DFT results

| Formula | Symmetry | System | observed | Theory | Result |
|---|---|---|---|---|---|
| tetragonal Si₄C₃Ge | I-42m | pressure: 5 GPa | - | r2SCAN0 | theoretical E_g 1.56 eV |
| rhombohedral InAg₂NaCl₆ | R3 | - | - | r2SCAN+D3(BJ) | formation enthalpy -1.27 eV per atom |
| cubic RhPdCa₂ | Fm-3m | at the lattice parameters of Ca₂PdAu | - | r²SCAN | electron-phonon resistivity at 300 K 6.2 μΩ cm |
| Zr2PtSi2 | P4/mbm | - | - | PET-OMat-S (machine-learned potential) | single-crystal elastic constant C44 108.7 GPa; Poisson's ratio (Hill) 0.283; polycrystalline longitudinal elastic wave velocity v_l 5.573 km s⁻¹; shear sound speed (polycrystalline) 3.066 km s⁻¹; Debye temperature Θ_D from the average sound velocity 395.9 K |
| zincblende zinc telluride | - | uniaxial ε_[111] = +1.6%, ε_⊥ = 0 | unstrained ZnTe (F-43m): band gap 2.3 eV (bulk) | LDA | theoretical minimum direct band gap 1.186 eV |
| rhombohedral Mg₃RbCs₂H₉ | R-3m | - | - | r2SCAN+rVV10 | volume 15.8 Å³/atom |
| LaY2Cd | Pmm2 | - | - | HISS+SOC | theoretical E_g 0.00 eV |
| tetragonal GaZnRh₄Sc₂ | P4/mmm | - | - | r²SCAN | a 4.374 Å; length of lattice vector c 6.182 Å; calculated density 8.938 g cm⁻³; average nearest-neighbor distance ⟨d_NN⟩ 2.674 Å |